With r²SCAN, we obtain for Co2LaMgSb2 (P-3m1, no. 164) a volume of 20 Å³ per atom.

Calculations on Sc3IrRhPb (P4mm) with r²SCAN yield a volume of 19 Å³ per atom.